CsZnNpTe3 [Cmcm] by r²SCAN+rVV10 → hole effective density of states (Nv) at 300 K 3.6e+19 cm^-3, spacing between the uppermost valence band and the next one of like spin 0.00 eV, absolute energy difference between the majority- and minority-spin VBMs 1.04 eV
Bi₄PtRh₃ [P2/m, monoclinic] by DFT (r2SCAN) → density of states at the Fermi level 0.61 per eV per atom
C24H26N4Ni2O16 [P-1] by r²SCAN+rVV10 → volume per atom 9.4 A^3/atom
Ba₃Fe₂HfO₉ [P3̄m1, trigonal] by r²SCAN+U → density of states at the Fermi energy including spin-orbit interaction 0.09 per eV per atom
BeCs₂GeSe₄ [Fddd, orthorhombic] by r²SCAN+rVV10 → energy above the convex hull 7 meV/atom, cohesive energy per atom 3.57 eV per atom, D_calc 4.31 g/cm3
SeSnY [I4/mmm, tetragonal] by r²SCAN+rVV10 → density of states at the Fermi level 0.38 per eV per atom
D03 CoFe₃ [Fm3̄m, cubic] by DFT (r2SCAN) → logarithmic derivative of the magnetic moment with respect to volume 0.45, K 199 GPa
UAsTe [P4/nmm] by r²SCAN+rVV10 → wavelength of the reflectance dip 570 nm, reflectance at the dip 33 %